First-principles data

Compound & Symmetry & System & Functional & Atomic volume [Å³ per atom] \\
\hline
TaNb2WC4 & R-3m & R-3m order with 40% unlike pairs & PBEsol & 10.8 \\